PBEsol predicts that the (100) Cs<sub>2</sub>AsF<sub>5</sub> surface in I4mm (9.9 Å film) has a calculated min. direct gap of 4.562 eV.